Calculated properties

## TaBiO5 [P4/n, tetragonal]
optB88-vdW results
hole mass (harmonic mean over directions): 1.893 m_e

## NiSe6I2 [P-1]
rVV10 results
remark: doubtful: the gap is so narrow that the bands may be inverted
hole mass (harmonic mean over directions): 1.292 m_e

## In2SnTe5 [P1, triclinic]
v2-sregTM results
remark: doubtful
hole mass (harmonic mean over directions): 0.498 m_e

## Ga3PAsSb [Cm]
r²SCAN results
hole mass (harmonic mean over directions): 0.128 m_e

## KSiH3 [P21/m, monoclinic]
SCAN+rVV10 results
hole mass (harmonic mean over directions): 1.401 m_e

## Cu2CdSiTeS3 [Cm, monoclinic]
r²SCAN results
hole mass (harmonic mean over directions): 0.803 m_e
highest zone-centre vibration of the computed cell: 482.2 cm⁻¹
energy of mixing from Cu2CdSiS4 and Cu2CdSiTe4 in the I-42m structure: 36.43 meV/atom

## NaLiS [F-43m, cubic]
mBEEF results
remark: doubtful
hole mass (harmonic mean over directions): 1.055 m_e

## Sr3GeN3 [R-3, rhombohedral]
optB88-vdW results
hole mass (harmonic mean over directions): 1.025 m_e

## Au3TaSe4 [P-43m, cubic]
r²SCAN results
hole mass (harmonic mean over directions): 0.434 m_e

## Pb3Sn2Se2Te3 [R3m]
BLYP results
remark: doubtful
hole mass (harmonic mean over directions): 0.107 m_e

## AgCuGa2S2Te2 [C2, monoclinic]
r²SCAN results
hole mass (harmonic mean over directions): 0.250 m_e

## ordered Ba0.5Sr0.5ZnOS [P3m1, trigonal]
r²SCAN results
hole mass (harmonic mean over directions): 1.464 m_e